With r²SCAN, we obtain for BaP10 in Cmc21, no. 36 an atomic volume of 23.0 Å3/atom.